First-principles data

compound & system & functional & remark & Ir 4f7/2 core-level binding energy (CLBE, Fermi-level reference, aligned to one measured peak) [eV] & binding energy offset of the iridium 4f7/2 photoemission peak from the substrate's own peak [eV] \\
\hline
bare Ir(111) & surface Ir atom (bonded to 9 Ir, and to O of the adsorbate; level with the adsorbate-free surface's top heavy atom; one of 2 alike) beside intact adsorbed Si(OEt)4, coverage 0.98 per nm² & RPBE ΔSCF on r2SCAN+rVV10 geometries & its lab check passed, but had no case like this & 60.46 & -0.34 \\